Calculated properties

Compound & Symmetry & Method & Result \\
\hline
orthorhombic GdPtGe & Pnma & r²SCAN & elastic constant C$_{44}$ 70.9 GPa; elastic constant C$_{55}$ 60.7 GPa; elastic constant C$_{66}$ 46.6 GPa \\
monoclinic CuGeSiP$_{3}$ & Cm & r²SCAN & elastic constant C$_{46}$ -13.7 GPa \\
monoclinic Ag$_{3}$NbO$_{4}$ & C2/c & r²SCAN & elastic constant C$_{44}$ 15.5 GPa; elastic constant C$_{55}$ 15.3 GPa; elastic constant C$_{66}$ 17.6 GPa; elastic constant C$_{15}$ 0.1 GPa; elastic constant C$_{25}$ 5.4 GPa; elastic constant C$_{35}$ 6.3 GPa \\
triclinic C$_{14}$H$_{18}$Ag$_{2}$I$_{4}$N$_{2}$ & P$\bar{1}$ & r²SCAN+rVV10 & elastic constant C$_{24}$ 6.5 GPa; elastic constant C$_{25}$ 2.5 GPa; elastic constant C$_{26}$ 3.5 GPa; elastic constant C$_{34}$ -2.2 GPa; elastic constant C$_{35}$ -2.2 GPa; elastic constant C$_{36}$ 1.5 GPa \\
TlNbV2O8 & Pnma & r²SCAN & elastic constant C$_{11}$ 32.1 GPa; elastic constant C$_{12}$ 9.0 GPa; elastic constant C$_{13}$ 7.5 GPa; elastic constant C$_{22}$ 129 GPa; elastic constant C$_{23}$ 26.2 GPa; elastic constant C$_{33}$ 51.3 GPa \\
orthorhombic Y$_{4}$Au$_{3}$Sn & Pmm2 & r²SCAN & elastic constant C$_{44}$ 44.4 GPa; elastic constant C$_{55}$ 13.9 GPa; elastic constant C$_{66}$ 54.7 GPa \\
monoclinic NH$_{4}$H$_{2}$PO$_{3}$ & P2$_{1}$/c & r²SCAN+rVV10 & elastic constant C$_{11}$ 38.2 GPa; elastic constant C$_{12}$ 14.8 GPa; elastic constant C$_{13}$ 15.4 GPa; elastic constant C$_{22}$ 26.1 GPa; elastic constant C$_{23}$ 13.5 GPa; elastic constant C$_{33}$ 38.6 GPa \\
Ca2LaNi2 & C2/c & r²SCAN & elastic constant C$_{44}$ 11.8 GPa; elastic constant C$_{55}$ 11.9 GPa; elastic constant C$_{66}$ 16.3 GPa; elastic constant C$_{15}$ -6.3 GPa; elastic constant C$_{25}$ -9.5 GPa; elastic constant C$_{35}$ -5.2 GPa \\